Computed values

The neutral V_O defect (next to 1 Ge) in melilite-type Ba2FeGe2O7 (48 atoms per supercell) was studied in r2SCAN+rVV10, where its calculated largest energy gap near the Fermi level equals 1.538 eV and its calculated highest occupied to lowest unoccupied eigenvalue gap equals 0.628 eV.
Within DFT (r2SCAN), the Ti_Mn defect in C38-type manganese aluminum germanide (1 of 8 replaced) is found to have a lattice parameter a of 3.876 Å, a lattice parameter c of 6.061 Å, an average distance from the impurity site to the 12 nearest atoms of 2.697 Å and a per-atom volume change ΔV/V0 of 2.309 %.
Ir substituting for Si in YSi2 (space group P6/mmm) (3.12% Ir) was studied in r2SCAN-L, where its DOS near EF (about ±0.4 eV) equals 0.478 states/eV per atom.
The neutral V_S defect (site 1 of 5) in trigonal W3MoS5Te3 (space group P3m1) (36-atom host supercell, chemical potentials taken from the elemental phases) was studied in r2SCAN+rVV10, where its defect formation energy equals 3.8 eV.
A neutral V-on-Si antisite in V6SiC3 (space group P21/m) (40-atom cell, from the pure elements) was studied in hybrid DFT (HSE06) (remark: doubtful: it includes the strain energy of another functional's geometry), where its defect formation energy equals 2.2 eV.
rhombohedral YMn3AlGa3O12 (space group R-3) was studied in DFT-PBEsol (remark: not the ground state), where its average volume per atom equals 10 Å3/atom.
Within hybrid DFT (HSE06), a (001)-oriented surface of LuAP (lutetium orthoaluminate) (7.6 Å thick film) is found to have an electron affinity (EA) of 2.3 eV.
Within N12, a (001) slab of Au6Cu5In (~13 Å thick ({110} of the parent cubic lattice), outermost Au replaced by Ni) is found to have a DOS near EF (about ±0.2 eV) of 0.445 states/eV per atom.
Within DFT-PBEsol, the (11-20) trigonal SrVZnF6 surface (space group P312) (5.4 Å thick film) is found to have a net spin moment of 0.3 μB/atom.
Within DFT (LDA), the Mg_Ti defect (site 1 of 2) in hexagonal Ti4CrAlC2 (space group P-6m2) (Mg doping level: 25%) is found to have a DOS near EF (about ±0.4 eV) of 0.613 states/eV per atom, a DOS spin polarization near EF of -2.99 %, a net spin magnetic moment per cell of 1.936 μB and a largest single-site spin moment (m_max) of 1.813 μB.
the (001) cubic Co4AgSe8 surface (space group F-43m) (5.0 Å thick film) was studied in DFT (r2SCAN), where its work function equals 5.2 eV.
Within DFT (LDA), the (110) surface of CoPt2Ni (space group Pmm2) (8.6 Å film) (remark: doubtful: it includes the strain energy of another functional's geometry) is found to have a surface energy per unit area of 2.5 J m-2.